{"formula": "TaW₃Se₇Te", "sg": "P3m1, no. 156", "case": "molybdenum substituting for tungsten (Mo_W) (site 1 of 3), 8.33% Mo", "xc": "r2SCAN+D3(BJ)", "unit-cell edge length a [Å]": 3.355, "cell length c [Å]": 26.39, "⟨d⟩ from the doped site to its 6 NNs [Å]": 2.541, "change in average atomic volume [%]": -0.035}